otherwise adsorbate-free Si(001)-(2×1), reaction SiH2CH3* → SiH2* + CH3* (decomposition of an adsorbed fragment; the group's CH3 moves to a surface Si atom that is bonded to its site, and its Si atom bonds to a surface Si atom that is bonded to its site) at neighbouring atoms of two dimers in one row (Si-SiH2CH3 and Si-H), A = 2.36 nm² per surface cell | rev-vdW-DF2//r²SCAN+rVV10 (remark: r2SCAN+rVV10 missed its lab check on barriers; a bare dimer is flat rather than buckled in some state) | activation energy 0.97 eV | activation energy of the reverse reaction 1.09 eV
amorphous SiO2 with 4.1 F per nm², etch step (*O)2SiF2 + FNO(g) → (*O)SiF3 + *ONO (FNO breaking the Si-O back bond), at the Si that starts bonded to F at 1.56, F at 1.58, O at 1.60 and O at 1.61 Å, whose 1.61 Å bond breaks, 1.45 nm² cell | HSE06-D3(BJ)//r²SCAN+rVV10 with a CCSD(T) cluster correction (remark: r2SCAN+rVV10 missed its lab check on barriers; a lower path may exist; one patch of a glass that a learned potential made; one site of one small amorphous model; the surface is metastable, as it has a lower form) | ΔE‡ relative to the adsorbed reactants 0.40 eV | TS energy relative to isolated reactants 0.13 eV | reverse barrier height 0.26 eV | overall energy barrier (largest rise from any state to a later one) 0.40 eV
a-Si3N4 with an areal density of 4.3 per nm² for NH2 and 4.3 per nm² for NH, reaction N-H* + APTES → N-Si(OEt)2(C3H8N)* + EtOH (APTES = (3-aminopropyl)triethoxysilane), A = 1.16 nm² per cell | r²SCAN+rVV10 (remark: this method missed its lab check on barriers; a higher saddle may lie on the way; crowded by its periodic images; its edge-sharing tetrahedra may be unusually reactive; one patch of a glass that a learned potential made; the slab has a lower form) | transition-state energy relative to the adsorbed state 1.50 eV
bare W(110), reaction toluidine → C7H8N* + H* (by N-H scission; toluidine = p-toluidine), 1.13 nm² cell | r²SCAN+rVV10 (remark: this method missed its lab check on barriers) | transition-state energy relative to the adsorbed state 0.89 eV | E_TS relative to the separated reactants -2.91 eV
Ge(111), with one Cl on each top Ge atom, etch step (*Ge)3GeCl + H(g) → (*Ge)2GeHCl + *Ge• (H• breaking the Ge-Ge back bond), 1.25 nm² cell | rev-vdW-DF2//r²SCAN+rVV10 (remark: r2SCAN+rVV10 missed its lab check on barriers; semilocal DFT tends to lower or remove radicals' barriers; the saddle may be that of another motion) | intrinsic barrier from the adsorbed state 0.13 eV | transition state energy with respect to the separated reactants 0.07 eV | overall barrier (largest rise from any state to a later one) 0.13 eV
TiN(111) with a full monolayer of O at the next-layer N lattice sites and 1/3 ML H bonded to O, reaction O-H* + Ta(NMe2)5 → O-Ta(NMe2)4* + HNMe2 (Ta(NMe2)5 = pentakis(dimethylamido)tantalum), A = 0.93 nm² per cell | RPBE//r²SCAN+rVV10 (remark: r2SCAN+rVV10 missed its lab check on barriers; from a constrained structure, not a true saddle) | transition-state energy relative to the adsorbed state 2.68 eV | E_TS relative to the separated reactants 3.44 eV
(2×1)-reconstructed Si0.5Ge0.5(100) surface with each dimer atom capped by a single hydrogen atom, reaction Si-H* + Hf(NEtMe)4 → Si-Hf(NEtMe)3* + HNEtMe (ligand exchange on a hydrogen-ended surface), A = 1.22 nm² per surface cell | ωB97M-V//r²SCAN+rVV10 (remark: not checked against measurements; a lower path may exist; one random arrangement of the alloy) | forward reaction barrier from the adsorbed state 0.85 eV | E_TS relative to separated reactants -0.16 eV | ΔE‡_rev (adsorbed products) 0.62 eV | overall energy barrier including desorption (largest rise from any state to a later one) 0.85 eV
bare molybdenum(110), reaction MoCp2H2 → C10H11Mo* + H* (by C-H scission; MoCp2H2 = bis(cyclopentadienyl)dihydridomolybdenum), A = 1.12 nm² per cell | r²SCAN+rVV10 (remark: this method missed its lab check on barriers; the adsorbed molecule has a nearly broken bond) | transition-state energy relative to the adsorbed state 0.50 eV
otherwise H-covered Si(001)-2×1, with one Sn atom just under the site, reaction Si2H6(g) → SiH3* + SiH3* (dissociative adsorption) at the two atoms of one dimer (bare Si and bare Si), 2.36 nm² cell | r²SCAN+rVV10 (remark: this method missed its lab check on barriers) | forward reaction barrier from the adsorbed state 0.58 eV | E_TS relative to separated reactants 0.10 eV | activation energy of the reverse reaction 2.70 eV | overall energy barrier (largest rise from any state to a later one) 0.58 eV
clean Si(001)-(2×1) surface with Ge as the topmost atomic layer, reaction Sb (second layer) + Ge (top layer) → Sb (top layer) + Ge (second layer) (direct exchange between the top two layers; the two bonded atoms swap places directly, with no adatom or vacancy to help), A = 2.36 nm² per surface cell | r²SCAN+rVV10 (remark: not checked against measurements) | activation energy 1.13 eV | activation energy of the reverse reaction 1.79 eV | overall energy barrier (largest rise from any state to a later one) 1.13 eV
hydroxylated monoclinic HfO2(001) surface with a bridging OH density of 7.6 nm⁻², reaction O-H* + SiMe3(NMe2) → O-SiMe3* + HNMe2 (first ligand exchange), A = 1.06 nm² per surface cell | rev-vdW-DF2//r²SCAN+rVV10 (remark: r2SCAN+rVV10 missed its lab check on barriers) | forward reaction barrier from the adsorbed state 0.78 eV | E_TS relative to separated reactants -0.08 eV | ΔE‡_rev (adsorbed products) 1.21 eV | overall energy barrier including desorption (largest rise from any state to a later one) 0.78 eV
bare Si0.75Ge0.25(001)-2×1 surface, epitaxially strained to silicon (−1.0%), reaction P (adatom) + Si (top layer) → P (top layer) + Si (adatom) (an adatom's exchange into the top layer), A = 2.36 nm² per surface cell | HSE06-D3(BJ)//r²SCAN+rVV10 (remark: not checked against measurements; its electronic state is in doubt; one random arrangement of the alloy) | activation energy 1.18 eV | activation energy of the reverse reaction 0.82 eV | overall energy barrier (largest rise from any state to a later one) 1.18 eV
amorphous Al2O3 with 7.2 OH per nm², reaction O-H* + Mo(MeCp)(CO)2(NO) → O-Mo(CO)2(NO)* + MeCpH (Mo(MeCp)(CO)2(NO) = dicarbonyl(methylcyclopentadienyl)(nitrosyl)molybdenum), 1.11 nm² cell | r²SCAN+rVV10 (remark: this method missed its lab check on barriers; a higher saddle may lie on the way; crowded by its periodic images; one patch of a glass that a learned potential made; the slab has a lower form) | transition-state energy relative to the adsorbed state 1.28 eV | E_TS relative to the separated reactants 0.18 eV
NiAl(110) at a terrace Cl density of 4.3 per nm², etch step *NiCl + *Cl → NiCl2(g) (the Ni is an adatom, and takes Cl from the terrace), surface area of 0.92 nm² per cell | rev-vdW-DF2//r²SCAN+rVV10 (remark: not checked against measurements; its electronic state is in doubt) | activation barrier from the start of the path 0.28 eV
amorphous TiO2 with 4.1 OH per nm², reaction O-H* + Ru(cymene)(chd) → O-Ru(cymene)(chd·H)* (Ru(cymene)(chd) = (1,3-cyclohexadiene)(p-cymene)ruthenium), 1.46 nm² cell | optB88-vdW//r²SCAN+rVV10 (remark: r2SCAN+rVV10 missed its lab check on barriers; a lower path may exist; one patch of a glass that a learned potential made) | transition-state energy relative to the adsorbed state 0.45 eV | E_TS relative to the separated reactants -1.10 eV
bare Ru(0001), reaction F* + H* → HF (ligand's removal by adsorbed hydrogen; following HF → F* + H*), 1.01 nm² cell | r²SCAN+rVV10 (remark: not checked against measurements) | activation energy 1.30 eV | ΔE‡_rev (adsorbed products) 0.38 eV
GaN(10-10), with one NH2 on each top Ga and one H on each top N, reaction NH2* + H2S → SH* + NH3 (surface group's replacement), 0.99 nm² cell | HSE06-D3(BJ)//r²SCAN+rVV10 (remark: not checked against measurements; a higher saddle may lie on the way; the saddle covers only a later part of the step) | E_a (relative to the path's starting point) 1.09 eV | E_TS relative to separated reactants 0.31 eV | ΔE‡_rev (adsorbed products) 1.32 eV